[DFT-HSE06] wurtzite AlN in P63mc, Zr on Al's site next to interstitial N, in its lowest form at each charge (remark: it may have changed its form; not checked against measurements): hydrostatic strain-induced shift in formation energy for charge state q = +1 at ΔV/V = -1.5%, with EF at the valence band maximum = 359 meV, ΔE_form (-2% biaxial strain, (001) plane, q = +1, EF at VBM) = 815 meV
[DFT-HSE06] alpha-Al2O3, Ge–La defect pair (Ge_Al–La_Al), ground-state configuration in each charge state (remark: not checked against measurements): hydrostatic strain-induced shift in formation energy for charge state q = -1 at ΔV/V = -1.5%, with EF at the valence band maximum = 704 meV, hydrostatic strain-induced shift in formation energy for charge state q = -1 at ΔV/V = +1.5%, with EF at the valence band maximum = -691 meV, ΔE_form (-2% biaxial strain, (001) plane, q = -1, EF at VBM) = 1980 meV, ΔE_form (+2% biaxial strain, (001) plane, q = -1, EF at VBM) = -2094 meV, strain-induced shift in formation energy for the lowest-energy defect orientation, uniaxial stress along [100], -1% strain, q = -1, EF = E_VBM = 305 meV, strain-induced shift in formation energy for the lowest-energy defect orientation, uniaxial stress along [100], +1% strain, q = -1, EF = E_VBM = -402 meV
[DFT-HSE06] baddeleyite-type HfO2, Nb–vacancy defect pair (Nb_Hf–V_Hf), ground-state configuration in each charge state (remark: not checked against measurements): hydrostatic strain-induced shift in formation energy for charge state q = -3 at ΔV/V = -1.5%, with EF at the valence band maximum = 94 meV, hydrostatic strain-induced shift in formation energy for charge state q = -3 at ΔV/V = +1.5%, with EF at the valence band maximum = -71 meV, ΔE_form (-2% biaxial strain, (001) plane, q = -3, EF at VBM) = 332 meV, ΔE_form (+2% biaxial strain, (001) plane, q = -3, EF at VBM) = -371 meV, ΔE^f (q = -3, EF = Ev, σ ∥ [100], ε = -1%) = 145 meV, ΔE^f (q = -3, EF = Ev, σ ∥ [100], ε = +1%) = -154 meV
[DFT-HSE06] bixbyite In2O3 in Ia-3, Sn on In's site next to Zn on In's site, in its lowest form at each charge (remark: not checked against measurements): formation energy change ΔE_form of the defect in charge state 0 for a -1.5% hydrostatic change in cell volume = -98 meV, formation energy change ΔE_form of the defect in charge state 0 for a +1.5% hydrostatic change in cell volume = 89 meV, formation energy shift for q = 0 under -2% in-plane biaxial strain on (001), energetically preferred orientation = -138 meV, formation energy shift for q = 0 under +2% in-plane biaxial strain on (001), energetically preferred orientation = 113 meV, ΔE_form (-1% strain, uniaxial stress ∥ [110], q = 0, most stable orientation) = -41 meV, ΔE_form (+1% strain, uniaxial stress ∥ [110], q = 0, most stable orientation) = 4 meV